Crystal & System & Theory & Remark & Result \\
\hline
an isolated pair of neutral Cl and Hg atoms & lowest electronic state found, relative to the separate atoms & scalar-relativistic LDA & not checked against measurements & E_int at R = 0.7 Å 638.1 eV; E_int at R = 0.8 Å 382.7 eV; E_int at R = 0.9 Å 233.7 eV; E_int at R = 1 Å 146.5 eV; E_int at R = 1.1 Å 93.81 eV; E_int at R = 1.2 Å 60.71 eV \\
isolated H⁰–Sc⁰ atom pair & lowest electronic state found, relative to the separate atoms & scalar-relativistic LDA & not checked against measurements & E_int at R = 1.2 Å 0.050 eV; E_int at R = 1.3 Å -1.147 eV; E_int at R = 1.4 Å -1.935 eV \\